Simulation summary

[r2SCAN meta-GGA] BiSrCsBr₆ [P312], +0.8% equibiaxial strain in (112̄0) (remark: without LO-TO splitting): top optical phonon = 159 cm⁻¹
[PBEsol+D3] BeZnSeTe [R3m], +1.5% uniaxial strain along [1-100]: calculated band gap = 1.3 eV
[rVV10] SnZrS₂Te₂ [P3m1], -1.5% uniaxial strain parallel to [112̄0]: lattice constant a = 3.912 Å, lattice constant c = 12.76 Å, density = 5.247 g/cm³, mean distance to the nearest neighbour = 2.734 Å, shortest distance from Sn to its first shell of neighbours = 2.664 Å, longest distance from Sn to its first shell of neighbours = 2.976 Å
[DFT (PBEsol)] RuLa₂KO₆ [C2/m] (remark: not the ground state): mean electron mass = 1.07 electron masses